DFT results

Calculations on Cs₂Te (space group Pnma, No. 62) with r2SCAN+rVV10 yield a mean Cs Bader volume of 41.5 Å3 and a mean Te Bader volume of 62.8 Å3.

Calculations on Tl₄Pa₃SbO₁₂ (space group Im3̄m, No. 229) with r2SCAN yield an energy separation ΔE to the next valence band of 0.00 eV.

Calculations on AcCr(PO₄)₂ (space group P3̄, No. 147) with r2SCAN+U yield a magnitude of ms(Cr) with SOC of 2.43 μ_B and a total spin magnetization with SOC of 3.00 μB per formula unit.

Calculations on KCuHgF₆ (space group P312, No. 149) with r2SCAN yield a V/N of 16.7 A^3/atom.

With r2SCAN, we obtain for Sc₆Ag₅ (space group Immm, No. 71) a formation energy from the elements of -0.16 eV per atom.

With r2SCAN+U shifted to the HSE06 gap, we obtain for KMnGa2(PO4)3·2H2O (space group C2/c) a RI (long-wavelength limit) of 1.59, an ε_inf of 2.52, a refractive index n (λ = 589 nm) of 1.60, a long-wavelength birefringence of 0.028, a Δn at 589 nm of 0.028 and a νd of 72.

Calculations on Ti₄Fe₈GeSi₃ (space group R3̄m, No. 166) with r2SCAN yield a CBM effective mass of 2.10 m_e.

With r2SCAN+U, we obtain for Ti₂TaO₆ (space group P4₂nm, No. 102) a K/μ of 2.15, a longitudinal acoustic velocity of 7.73 km/s, a transverse sound velocity of 4.14 km/s, an average sound velocity of 4.63 km/s, a θ_Debye of 618 K and a minimum lattice thermal conductivity of 1.8 W m⁻¹ K⁻¹.

Calculations on C₄H₃N₅ (space group P2₁/c, No. 14) with r2SCAN+rVV10 yield a formation energy from the elements of 0.20 eV per atom.

Calculations on CrH2 (space group I4/mmm) with r2SCAN yield an Im ε_inter at ħω = 0.5 eV of 21, an Im ε_inter at ħω = 0.75 eV of 23, an Im ε_inter at ħω = 1 eV of 17, an Im ε_inter at ħω = 1.25 eV of 17, an Im ε_inter at ħω = 1.5 eV of 17 and an Im ε_inter at ħω = 2 eV of 16.

With r2SCAN, we obtain for CaFeCoC₂ (space group I4̄m2, No. 119) a formation energy from the elements of -0.01 eV per atom.

With r2SCAN+rVV10, we obtain for Cs₂MgU₂Se₆ (space group C2/m, No. 12) a 5p orbital population per Cs atom (occupied states) of 6.0, an occupied Cs 5p band center relative to the Fermi level of -9.40 eV, a 6d orbital population per U atom (occupied states) of 2.4, a 5f orbital population per U atom (occupied states) of 2.9, an occupied U 5f band center relative to the Fermi level of -1.06 eV and a 4p orbital population per Se atom (occupied states) of 4.7.

Calculations on HoCuAs2 (space group P4/nmm) with r2SCAN yield a principal EFG component Vzz at the Cu site of 0.98 ×10²¹ V/m², a copper electric field gradient (EFG) asymmetry parameter of 0.00, a magnitude of the Cu quadrupole coupling constant of 5.21 MHz and a maximum copper nuclear quadrupole resonance (NQR) frequency of 2.60 MHz.

With r2SCAN, we obtain for CsPb₂F₇ (space group Cmmm, No. 65) a Pb 6s partial density of states at the Fermi level per eV per Pb atom of 0.52, a Pb 6p partial density of states at the Fermi level per eV per Pb atom of 0.031 and a F 2p partial density of states at the Fermi level per eV per F atom of 0.17.

With r2SCAN, we obtain for Fe₇Al₄Ge₆ (space group Im3̄m, No. 229) an intraband plasma frequency of 2.11 eV, a root-mean-square Fermi velocity of 2.66 ×10⁵ m/s, a ρ0 × λ of 38.6 ×10⁻¹⁶ Ω m² and a current spin polarization of 37 %.

With r2SCAN, we obtain for Ba₂ReO₅(OH) (space group Cm, No. 8) a 5p orbital population per Ba atom (occupied states) of 5.9, a mean energy of the filled barium 5p states measured from the valence band edge of -10.37 eV, a 5d orbital population per Re atom (occupied states) of 3.9, a mean energy of the filled rhenium 5d states measured from the valence band edge of -4.59 eV, a 2p orbital population per O atom (occupied states) of 5.0 and a mean energy of the filled oxygen 2p states measured from the valence band edge of -2.01 eV.